Computed values

r2SCAN shifted to the HSE06 gap predicts that orthorhombic Ca3 H2 Si1 [Cmcm, #63] has a long-wavelength refractive index of 3.22, a high-frequency dielectric constant of 10.3, an optical constant n at 589 nm of 4.64, a zero-frequency electronic birefringence Δn(0) of 0.198, a 589 nm birefringence of 1.193 and an optical absorption edge at 1 μm⁻¹ (direct transitions only) of 1.28 eV.

r2SCAN+U+rVV10 shifted to the HSE06 gap gives Ni(OH)F [R3m] a long-wavelength refractive index of 1.61, a high-frequency dielectric constant of 2.58, an optical constant n at 589 nm of 1.62, a zero-frequency electronic birefringence Δn(0) of 0.014, a 589 nm birefringence of 0.018 and an Abbe's number of 60.

r2SCAN shifted to the HSE06 gap predicts that monoclinic Ir1 Na1 O6 Pr2 [P2₁/c, #14] has a long-wavelength refractive index of 2.38, a high-frequency dielectric constant of 5.69, an optical constant n at 589 nm of 2.47, a zero-frequency electronic birefringence Δn(0) of 0.199, a 589 nm birefringence of 0.683 and an optical absorption edge at 1 μm⁻¹ (direct transitions only) of 1.64 eV.

r2SCAN+rVV10 shifted to the HSE06 gap gives orthorhombic O1 Sr2 Te1 [Cmcm, #63] a long-wavelength refractive index of 2.16, a high-frequency dielectric constant of 4.68, an optical constant n at 589 nm of 2.29, a zero-frequency electronic birefringence Δn(0) of 0.034, a 589 nm birefringence of 0.051 and an optical absorption edge at 1 μm⁻¹ (direct transitions only) of 2.91 eV.

r2SCAN+U shifted to the HSE06 gap gives monoclinic K₂FeF₅·H₂O [C2/c, #15] a long-wavelength refractive index of 1.45, a high-frequency dielectric constant of 2.10, an optical constant n at 589 nm of 1.46, a zero-frequency electronic birefringence Δn(0) of 0.030, a 589 nm birefringence of 0.031 and an Abbe's number of 57.

r2SCAN+rVV10 shifted to the HSE06 gap gives tetragonal Ca1 Se2 Sn1 [P4/nmm, #129] a long-wavelength refractive index of 4.01, a high-frequency dielectric constant of 16.1, an optical constant n at 589 nm of 4.35, a zero-frequency electronic birefringence Δn(0) of 1.413, a 589 nm birefringence of 1.395 and an optical absorption edge at 1 μm⁻¹ (direct transitions only) of 0.64 eV.

r2SCAN shifted to the HSE06 gap predicts that tetragonal Hf2 Ni4 Sb4 Zr1 [I-42m, #121] has a long-wavelength refractive index of 4.13, a high-frequency dielectric constant of 17.1, an optical constant n at 589 nm of 5.28, a zero-frequency electronic birefringence Δn(0) of 0.048, a 589 nm birefringence of 0.147 and an optical absorption edge at 1 μm⁻¹ (direct transitions only) of 1.29 eV.

r2SCAN shifted to the HSE06 gap predicts that monoclinic Cu1 Sc1 Se2 [C2/m, #12] has a long-wavelength refractive index of 3.07, a high-frequency dielectric constant of 9.41, an optical constant n at 589 nm of 3.76, a zero-frequency electronic birefringence Δn(0) of 0.076, a 589 nm birefringence of 0.351 and an optical absorption edge at 1 μm⁻¹ (direct transitions only) of 1.51 eV.

r2SCAN+rVV10 shifted to the HSE06 gap gives La2AgAlSe5 [Cmc21] a long-wavelength refractive index of 2.80, a high-frequency dielectric constant of 7.86, an optical constant n at 589 nm of 3.16, a zero-frequency electronic birefringence Δn(0) of 0.020, a 589 nm birefringence of 0.096 and an optical absorption edge at 1 μm⁻¹ (direct transitions only) of 1.98 eV.

r2SCAN shifted to the HSE06 gap predicts that cubic F6 K1 Ta1 [Fm-3m, #225] has a long-wavelength refractive index of 1.33, a high-frequency dielectric constant of 1.78, an optical constant n at 589 nm of 1.34, an Abbe's number of 70, an optical absorption edge at 1 μm⁻¹ (direct transitions only) of 9.24 eV and a calculated offset of the absorption onset above the band gap of 0.46 eV.

r2SCAN+rVV10 shifted to the HSE06 gap predicts that triclinic Ag1 P1 S4 [P-1, #2] has a long-wavelength refractive index of 2.70, a high-frequency dielectric constant of 7.30, an optical constant n at 589 nm of 3.62, a zero-frequency electronic birefringence Δn(0) of 0.972, a 589 nm birefringence of 2.912 and an optical absorption edge at 1 μm⁻¹ (direct transitions only) of 1.58 eV.

r2SCAN+U+rVV10 shifted to the HSE06 gap gives monoclinic F11 O1 V3 [Pc, #7] a long-wavelength refractive index of 1.75, a high-frequency dielectric constant of 3.08, an optical constant n at 589 nm of 1.79, a zero-frequency electronic birefringence Δn(0) of 0.147, a 589 nm birefringence of 0.156 and an Abbe's number of 29.

r2SCAN+U+rVV10 shifted to the HSE06 gap predicts that hexagonal Br3 Cs1 Mn1 [P6₃/mmc, #194] has a long-wavelength refractive index of 1.84, a high-frequency dielectric constant of 3.39, an optical constant n at 589 nm of 1.88, a zero-frequency electronic birefringence Δn(0) of 0.016, a 589 nm birefringence of 0.017 and an Abbe's number of 32.

r2SCAN shifted to the HSE06 gap gives triclinic K2 O18 Te4 U3 [P-1, #2] a long-wavelength refractive index of 1.99, a high-frequency dielectric constant of 3.95, an optical constant n at 589 nm of 2.04, a zero-frequency electronic birefringence Δn(0) of 0.165, a 589 nm birefringence of 0.159 and an Abbe's number of 23.

r2SCAN+U+rVV10 shifted to the HSE06 gap predicts that trigonal Bi1 Cl6 Mn1 Tl1 [P-31c, #163] has a long-wavelength refractive index of 1.95, a high-frequency dielectric constant of 3.80, an optical constant n at 589 nm of 2.02, a zero-frequency electronic birefringence Δn(0) of 0.031, a 589 nm birefringence of 0.035 and an Abbe's number of 20.

r2SCAN shifted to the HSE06 gap gives monoclinic Ag2 Al1 S6 Ti2 [C2/m, #12] a long-wavelength refractive index of 2.91, a high-frequency dielectric constant of 8.49, an optical constant n at 589 nm of 3.69, a zero-frequency electronic birefringence Δn(0) of 0.315, a 589 nm birefringence of 1.474 and an optical absorption edge at 1 μm⁻¹ (direct transitions only) of 1.41 eV.